## ordered Cs2Se0.5S2.5 (Cm)
DD-RSH-CAM results
computed Eg^dir: 3.418 eV

## CuNb4 (Fmmm)
PET-OMat-S (machine-learned potential) results
enthalpy of formation: 0.04 eV atom⁻¹

## TiSnS4 (P3m1), -2% biaxial strain in the (0001) plane
HSE06+D3(BJ) results
computed electronic band gap: 1.01 eV

## Mg2OS (Cm)
SevenNet-l3i5 (machine-learned potential) results
remark: without LO-TO splitting
top zone-centre optical mode: 489 cm^-1

## NbAs2 (C2/m), biaxial ε∥ = +1.5%, (100) plane
r²SCAN results
total energy per atom referenced to zero strain: 6.480 meV per atom
mean biaxial stress (tension positive): 3.724 GPa

## ScGe2SbSe4S (Cm)
r²SCAN results
remark: doubtful: the cell and its end members may not have kept one structure
ΔE_mix vs. Cm ScGe2SbSe5 and Cm ScGe2SbS5: -1.377 meV per atom

## ordered Mg0.75Zn0.25O (C2/m)
HSE06+BSE results
binding energy Eb of the lowest-energy direct exciton: 0.578 eV
n_BSE(589 nm): 1.829

## Ag2SrTe2 (P-3m1)
GGA-PBEsol results
remark: doubtful
direction-averaged optical dielectric constant: 9.878
long-wavelength refractive index n∞ averaged over polarisation directions: 3.143

## Zn3BeTeS3 (R3m)
HSE12 results
computed electronic band gap: 2.80 eV

## inverse Heusler CoFe2Si (F-43m), biaxial ε∥ = -0.75%, (001) plane
HISS results
remark: doubtful: the cells may be in different spin or electronic states, so their differences needn't come from the stated change
volume: 11.7 Å³ per atom

## KHCl2 (R-3m)
mBJ results
electron effective mass m*: 1.39 mₑ

## GaAlSe5 (I-4)
HSE results
computed Eg^dir: 2.479 eV
modulus of rigidity (Hill average): 21.89 GPa
polycrystalline Young's modulus (Hill): 48.37 GPa
elastic constant C11: 51.19 GPa
elastic constant C12: -14.22 GPa
elastic constant C13: 10.80 GPa